Computed values

1. Mo (110), bare, inhibitor layer of acetylacetone (enol) (bound by Hacac → C5H7O2* + ½ H2), 1.54 nm² cell, 0.7 molecules per nm²: r2SCAN+rVV10 (remark: this form may be reached only by further steps) work function 4.31 eV
2. F-adsorbed Cu(110) (θ = 1.4 F/nm², initially adsorbate-free surface), 0.72 nm² cell: RPBE//r2SCAN+rVV10 (remark: r2SCAN+rVV10 missed its lab check on level shifts) work function 4.79 eV, modification-induced work function change, ΔΦ 0.49 eV